First-principles data

InGa$_{3}$O$_{6}$ (R32)
functional: DFT (PBEsol)
energy relative to the R3 order: 1.061 meV/atom